{"compound": "MgZn2Te3", "space_group": "Cc", "system": "(010) surface, 6.6 Å film", "method": "optPBE-vdW", "ionization potential [eV]": 5.44}
{"compound": "wurtzite ZnS", "experimental value": "band gap 3.91 eV (2H, 2 K, gap at Gamma)", "method": "TASK", "theoretical maximum bandgap in the neighbourhood of the Fermi energy [eV]": 3.836, "theoretical gap between the highest occupied and lowest unoccupied levels [eV]": 3.836}
{"compound": "tetragonal YC2", "space_group": "I4/mmm, No. 139", "system": "(0 0 1)-oriented surface, 9.2-Å-thick slab", "method": "HSE06", "remark": "doubtful: it includes the strain energy of another functional's geometry", "surface energy per unit area [J/m2]": 1.13}
{"compound": "Al1 C2 Sn1 Ti4", "space_group": "P-6m2, No. 187", "method": "PBEsol", "theoretical band gap [eV]": 0.00}
{"compound": "As2 Co1 Ru1 Sr1", "space_group": "I-4m2, No. 119", "method": "BEEF-vdW", "DOS near E_F (about ±0.4 eV) [states/eV per atom]": 0.500}
{"compound": "Ca2 O4 Si1", "space_group": "C2/c, No. 15", "system": "(0 0 1)-oriented surface, 11.9-Å-thick slab", "method": "MVS", "CBM depth below vacuum [eV]": 1.79}
{"compound": "Au1 K5 O2 Te1", "space_group": "P4/mmm, No. 123", "system": "Pb_Au center, 1 out of 4", "method": "EV93", "net μ_spin per cell [μ_B]": 1.002, "maximum local spin moment [μ_B]": 0.150}
{"compound": "ZnBi2F12", "system": "neutral F vacancy (site 1 of 6) in a sheet, 30-atom cell", "method": "r2SCAN", "remark": "doubtful", "ionization potential [eV]": 8.37}